Q: What does r²SCAN give for Be2Cd2Se3S in Cm?
A: The computed lowest direct band-gap energy E_dir is 1.992 eV.

Task: estimate the r²SCAN result for LiCdTeI in R3m.
Answer: mass per unit volume 4.486 g/cm^3, mean nearest-neighbour (NN) spacing 2.783 angstrom, length of lattice vector a 4.616 angstrom, unit-cell parameter c 22.50 angstrom and average nearest-neighbor distance at the 4-coordinate Cd site 2.844 angstrom

Q: What does PET-OMat-S (machine-learned potential) give for NbW₃O₈ in R3m (remark: doubtful: it includes the strain energy of another functional's geometry)?
A: The ΔE_mix vs. R3m NbO₂ and R3m WO₂ is -37.56 meV atom⁻¹.

Task: estimate the r²SCAN result for Zn₂Hg₂Se₂STe in Pm.
Answer: heat of formation -0.48 eV/atom

Task: estimate the PBEsol result for Mg₄ZnS₂TeSe₂ in Cm (remark: doubtful).
Answer: hole effective mass mh* harmonically averaged over directions 0.528 mₑ

Task: estimate the MS0 result for TaWNb2P4 in Fmm2.
Answer: average volume per atom 15.4 Å³ per atom

Q: What does PBEsol give for CsCaLaCl₆ in P312 (with the lattice vectors of CsCaLaBr₆) (remark: without LO-TO splitting)?
A: The highest phonon wavenumber at q = 0 (without LO–TO splitting) is 229 cm^-1.

Q: What does PBEsol give for D019 Fe₃Ga (+1.6% equibiaxial strain in (101̄0), other strain components zero)?
A: The magnetization M is 1.64 Bohr magnetons per atom.